| formula | space group | theory | remark | harmonic mean of the directional hole effective masses [m_0] |
|---|---|---|---|---|
| monoclinic C4O6 | P21/c, No. 14 | PBEsol | doubtful | 5.397 |